vapor-phase conversion of NbBr5 to Nb((CH3)3CNH)Br4 by protonolysis with (CH3)3CNH2 (byproduct HBr)
functional: ωB97X-D3(BJ)
reaction entropy change ΔS at 298 K and a pressure of 1 bar: -15.9 J/(mol K)
ΣZPE(products) − ΣZPE(reactants): -13.5 kJ/mol

formation of W(SiHCl2)Cl4 from WCl5 and SiHCl via gas-phase insertion
functional: ωB97X-D3(BJ)
remark: the bond is only partly broken in the product
reaction entropy change ΔS at 298 K and a pressure of 1 bar: -165.2 J/(mol K)
ΣZPE(products) − ΣZPE(reactants): 11.9 kJ/mol